{"compound": "AlGa2N2Sb", "space_group": "P3m1", "method": "OFR2", "volume [Å³ per atom]": 16.0}
{"compound": "HgNaRb2F6", "space_group": "Fm-3m", "method": "PBEsol", "remark": "without LO-TO splitting", "top optical phonon [cm⁻¹]": 447}
{"compound": "MgZr3N", "space_group": "Pmmm", "system": "-1.2% uniaxial strain along [100]", "method": "PBEsol", "lowest optical phonon at the zone centre (negative if imaginary) [cm⁻¹]": 128.4}
{"compound": "CuRhAg4", "space_group": "I422", "method": "MACE-MPA-0 (machine-learned potential)", "energy of formation [eV per atom]": 0.24}
{"compound": "KRbSe", "space_group": "P42/mmc", "method": "MS-B86bl", "calculated smallest direct gap [eV]": 2.461}
{"compound": "SnCuLa", "space_group": "F-43m", "method": "LDA", "volume [Å³ per atom]": 23.7}
{"compound": "In2ScLaO6", "space_group": "R-3", "method": "HSE06", "lowest optical phonon at the zone centre (negative if imaginary) [cm⁻¹]": 106.2}
{"compound": "HfNb2TaC4", "space_group": "P3m1", "method": "rev-vdW-DF2", "volume [Å³ per atom]": 13.5}
{"compound": "BiIn2SbSe4", "space_group": "P2/m", "system": "-1.6% isotropic strain within the (001) plane", "method": "PBEsol", "remark": "without LO-TO splitting", "top optical phonon [cm⁻¹]": 139}
{"compound": "InScSe2", "space_group": "P63/mmc", "system": "+1% isotropic strain within the (0001) plane", "method": "r²SCAN", "volume [Å³ per atom]": 25.8}
{"compound": "AgZn2InSe4", "space_group": "I-42m", "method": "PBEsol", "volume [Å³ per atom]": 24.7}
{"compound": "PbMgSSe", "space_group": "R3m", "method": "r²SCAN", "calculated band gap [eV]": 1.09}